Calculated properties

nitrogen-doped silicon (Fd-3m) with a substitutional dopant concentration of 7.7×10²⁰ cm⁻³ (1.56 at.%), neutral dopants in a periodic supercell, lattice constants fixed at the undoped r2SCAN values, 3m site symmetry by DFT-r2SCAN (remark: not checked against measurements; another form is close in energy, and other methods may prefer it) => calculated band gap change due to dopant-induced lattice strain alone -0.023 eV
magnesium-doped GaAs (F-43m) with a dopant concentration of 3.4×10²⁰ atoms/cm³ (1.56% of the gallium replaced), periodic neutral impurities, r2SCAN lattice of the undoped host by DFT-r2SCAN (remark: not checked against measurements) => calculated band gap change due to dopant-induced lattice strain alone -0.018 eV
heavily zinc-doped GaAs (F-43m, 1.4×10²¹ dopant atoms/cm³ on 6.25% of the gallium sites), periodic neutral impurities, r2SCAN lattice of the undoped host by DFT-r2SCAN (remark: not checked against measurements) => calculated band gap change due to dopant-induced lattice strain alone 0.018 eV
antimony-doped silicon (Fd-3m) with a substitutional dopant concentration of 3.9×10²⁰ cm⁻³ (0.781 at.%), periodic neutral impurities, r2SCAN lattice of the undoped host by DFT-r2SCAN (remark: not checked against measurements) => calculated band gap change due to dopant-induced lattice strain alone 0.006 eV
Fd-3m silicon host with boron impurities at 3.12% occupancy of the Si site (1.5×10²¹ cm⁻³), periodic neutral impurities, r2SCAN lattice of the undoped host by DFT-r2SCAN (remark: not checked against measurements) => calculated band gap change due to dopant-induced lattice strain alone -0.046 eV
silicon-doped germanium (Fd-3m) with a substitutional dopant concentration of 3.4×10²⁰ cm⁻³ (0.781 at.%), periodic neutral impurities, r2SCAN lattice of the undoped host by DFT-r2SCAN (remark: not checked against measurements) => calculated band gap change due to dopant-induced lattice strain alone 0.004 eV
bismuth-doped silicon (Fd-3m) with a substitutional dopant concentration of 7.7×10²⁰ cm⁻³ (1.56 at.%), periodic neutral impurities, r2SCAN lattice of the undoped host by DFT-r2SCAN (remark: not checked against measurements) => calculated band gap change due to dopant-induced lattice strain alone 0.018 eV
heavily carbon-doped GaAs (F-43m, 1.4×10²¹ dopant atoms/cm³ on 6.25% of the gallium sites), periodic neutral impurities, r2SCAN lattice of the undoped host by DFT-r2SCAN (remark: not checked against measurements) => calculated band gap change due to dopant-induced lattice strain alone 0.201 eV
Ge (Fd-3m) with C on 0.463% of the Ge sites (2.0×10²⁰ cm⁻³), periodic array of neutral dopants, at the undoped r2SCAN lattice by DFT-r2SCAN (remark: not checked against measurements) => calculated band gap change due to dopant-induced lattice strain alone 0.018 eV
gallium-doped germanium (Fd-3m) with a substitutional dopant concentration of 3.4×10²⁰ cm⁻³ (0.781 at.%), periodic neutral impurities, r2SCAN lattice of the undoped host by DFT-r2SCAN (remark: not checked against measurements) => calculated band gap change due to dopant-induced lattice strain alone 0.000 eV
heavily oxygen-doped GaAs (F-43m, 1.4×10²¹ dopant atoms/cm³ on 6.25% of the arsenic sites), periodic neutral impurities, r2SCAN lattice of the undoped host by DFT-r2SCAN (remark: not checked against measurements) => calculated band gap change due to dopant-induced lattice strain alone 0.220 eV
Fd-3m silicon host with thallium impurities at 3.12% occupancy of the Si site (1.5×10²¹ cm⁻³), periodic neutral impurities, r2SCAN lattice of the undoped host by DFT-r2SCAN (remark: not checked against measurements) => calculated band gap change due to dopant-induced lattice strain alone 0.032 eV
oxygen-doped GaAs (F-43m) with a dopant concentration of 6.9×10²⁰ atoms/cm³ (3.12% of the arsenic replaced), periodic neutral impurities, r2SCAN lattice of the undoped host by DFT-r2SCAN (remark: not checked against measurements) => calculated band gap change due to dopant-induced lattice strain alone 0.111 eV
GaAs (F-43m) with Cd on 6.25% of the Ga sites (1.4×10²¹ cm⁻³), periodic array of neutral dopants, at the undoped r2SCAN lattice by DFT-r2SCAN (remark: not checked against measurements) => calculated band gap change due to dopant-induced lattice strain alone -0.099 eV
Si (Fd-3m) with Pb on 1.56% of the Si sites (7.7×10²⁰ cm⁻³), periodic array of neutral dopants, at the undoped r2SCAN lattice by DFT-r2SCAN (remark: not checked against measurements) => calculated band gap change due to dopant-induced lattice strain alone 0.019 eV
arsenic-doped silicon (Fd-3m) with a substitutional dopant concentration of 7.7×10²⁰ cm⁻³ (1.56 at.%), periodic neutral impurities, r2SCAN lattice of the undoped host by DFT-r2SCAN (remark: not checked against measurements) => calculated band gap change due to dopant-induced lattice strain alone 0.000 eV